Simulation summary

r²SCAN gives Ge2Ta (Pnma) (+1.5% uniaxial strain along [100]) an electronic DOS in a window of about ±0.4 eV centered on the Fermi energy of 0.427 states/eV per atom, an E_strain of 2.495 meV/atom and a uniaxial stress (tension positive) of 3.363 GPa.
GGA-PBEsol gives BiCa2InS5 (Cmc2_1) (at 6 GPa) an atomic volume of 20.7 Å^3/atom.